DFT results

Calculations on AlScGa6N8 in C2/m with PBEsol yield a heat of formation of -0.52 eV/atom.

Calculations on GeScSbSe2Te2 in I-4m2 with PBEsol (remark: doubtful: it includes the strain energy of another functional's geometry) yield a heat of formation of -0.52 eV/atom.

With PBE+U, we obtain for Eu2Co3Ni9As7 in P-6 a heat of formation of -0.43 eV/atom.

With SevenNet-0 (machine-learned potential), we obtain for orthorhombic MnCuCoNi5 in Pmmm a heat of formation of 0.03 eV/atom.

With r2SCAN, we obtain for Ta$_{2}$LuYO$_{8}$ in P2, monoclinic (remark: doubtful: it includes the strain energy of another functional's geometry) a heat of formation of -3.61 eV/atom.

With optB88-vdW, we obtain for AlTi$_{6}$SiC$_{4}$ in P$\bar{6}$m2, hexagonal a heat of formation of -0.91 eV/atom.

Calculations on NbZrBa$_{2}$O$_{6}$ in P4/mmm, tetragonal with PBEsol yield a heat of formation of -3.17 eV/atom.

With PW91, we obtain for ordered Zr$_{0.5}$Hf$_{0.5}$N in P$\bar{6}$m2, hexagonal a heat of formation of -1.73 eV/atom.